Simulation summary

rocksalt barium monotelluride [Fm-3m, no. 225], external pressure of 3 GPa; GW (G0W0 from PBE); computed band gap: 2.21 eV
tetragonal Nb3Ti [P4/mmm, no. 123], at the lattice parameters of TiW3; DFT-LDA; computed band gap: 0.00 eV